DFT results

- AmBa<sub>2</sub>HfO<sub>6</sub> (P4/mmm, tetragonal): DFT-r2SCAN density 8.34 g/cm³, energy above competing phases 40 meV/atom, cohesive energy 6.30 eV/atom
- CuGa<sub>3</sub>P<sub>2</sub>Se<sub>2</sub> (Fmm2, orthorhombic): r²SCAN+rVV10 density 4.91 g/cm³, cohesive energy 3.73 eV/atom
- Ba<sub>3</sub>Bi<sub>2</sub>NbO<sub>9</sub> (C2/m, monoclinic): r²SCAN+rVV10 density 7.42 g/cm³, energy above competing phases 10 meV/atom, cohesive energy 5.48 eV/atom
- CaMn<sub>2</sub>O<sub>6</sub>Sn (P2<sub>1</sub>, monoclinic): r²SCAN+U density 5.52 g/cm³, energy above competing phases 97 meV/atom
- beta-V2O5 (P21/m): r²SCAN+rVV10 density 3.87 g/cm³, energy above competing phases 16 meV/atom, cohesive energy 5.94 eV/atom [experimental value: V2O5 (Pmmn): cohesive energy = 5.68 eV per atom (atomization enthalpy at 298 K, from measured heats, thermochemical cycle); V2O5 (rhombic, Pmmn): density = 3.357 g/cm³ (291 K)]
- Au<sub>5</sub>CaZn (I-4m2, tetragonal): DFT-r2SCAN density 13.68 g/cm³, energy above competing phases 0 meV/atom, cohesive energy 3.41 eV/atom, states at Fermi level 0.30 per eV per atom
- HgMg<sub>2</sub>Te<sub>3</sub> (Cc, monoclinic): r²SCAN+rVV10 density 5.17 g/cm³, energy above competing phases 12 meV/atom, cohesive energy 2.71 eV/atom
- Al<sub>2</sub>VZn (I4/mmm, tetragonal): DFT-r2SCAN density 4.87 g/cm³, energy above competing phases 69 meV/atom, cohesive energy 3.53 eV/atom, states at Fermi level 0.41 per eV per atom
- NiTa<sub>3</sub>Ti<sub>4</sub> (Im-3m, cubic): DFT-r2SCAN density 10.05 g/cm³, energy above competing phases 173 meV/atom, cohesive energy 5.84 eV/atom, states at Fermi level 1.32 per eV per atom
- CaTi4Rh5 (P4/mmm): DFT-r2SCAN density 7.80 g/cm³, energy above competing phases 10 meV/atom, cohesive energy 5.55 eV/atom, states at Fermi level 0.73 per eV per atom
- MgSnY (I4/mmm, tetragonal): DFT-r2SCAN density 5.02 g/cm³, energy above competing phases -66 meV/atom, cohesive energy 3.71 eV/atom, states at Fermi level 0.33 per eV per atom
- CeCo9Ge4 (#140): DFT-r2SCAN density 8.63 g/cm³, energy above competing phases 31 meV/atom, cohesive energy 4.62 eV/atom, states at Fermi level 0.68 per eV per atom
- Pd5AgAs (P4/mmm): DFT-r2SCAN density 10.64 g/cm³, energy above competing phases -3 meV/atom, cohesive energy 4.00 eV/atom, states at Fermi level 0.38 per eV per atom
- N<sub>3</sub>VZn<sub>2</sub> (Cmc2<sub>1</sub>, orthorhombic): DFT-r2SCAN density 5.39 g/cm³, energy above competing phases -126 meV/atom, cohesive energy 4.24 eV/atom
- Fe<sub>7</sub>Mn<sub>6</sub> (I4/mmm, tetragonal): DFT-r2SCAN density 7.34 g/cm³, energy above competing phases 126 meV/atom, cohesive energy 3.88 eV/atom, states at Fermi level 0.54 per eV per atom
- Bi2NiO6 (P42/mnm): r²SCAN+U density 8.38 g/cm³, energy above competing phases 13 meV/atom
- AlGa<sub>2</sub>N<sub>3</sub> (Cmc2<sub>1</sub>, orthorhombic): DFT-r2SCAN density 5.22 g/cm³, energy above competing phases 1 meV/atom, cohesive energy 4.92 eV/atom
- GaLi<sub>4</sub>Zn (Cmcm, orthorhombic): DFT-r2SCAN density 3.01 g/cm³, energy above competing phases 18 meV/atom, cohesive energy 1.98 eV/atom, states at Fermi level 0.31 per eV per atom
- Zr6GaC4 (Cmcm): DFT-r2SCAN density 6.59 g/cm³, energy above competing phases -5 meV/atom, cohesive energy 7.05 eV/atom, states at Fermi level 0.31 per eV per atom
- Ba<sub>2</sub>Cr<sub>2</sub>CuF<sub>14</sub> (C2/c, monoclinic): r²SCAN+U density 4.38 g/cm³, energy above competing phases 41 meV/atom
- Mn2Pt5Ge (Pbam): r²SCAN+rVV10 density 16.23 g/cm³, energy above competing phases -13 meV/atom, cohesive energy 5.75 eV/atom, states at Fermi level 0.15 per eV per atom
- NiMn2Ti3(PO4)6 (R3): r²SCAN+U density 3.30 g/cm³, energy above competing phases 12 meV/atom
- Bi3AlS6 (Cmc21): r²SCAN+rVV10 density 5.77 g/cm³, energy above competing phases 34 meV/atom, cohesive energy 3.59 eV/atom
- Ga<sub>4</sub>Se<sub>3</sub>Te (P6<sub>3</sub>mc, hexagonal): r²SCAN+D4 density 5.12 g/cm³, energy above competing phases 25 meV/atom